We ran PBEsol + defect scattering theory on ScSi [Cmcm, #63] (remark: not checked against measurements; this defect holds the excess only below a site fraction of about 3e-03 at 400 °C; it's magnetic in only some functionals) and found that its residual resistivity per at.% excess Sc in the dilute limit, with Si vacancies as the compensating defect is 95.8 μΩ-cm.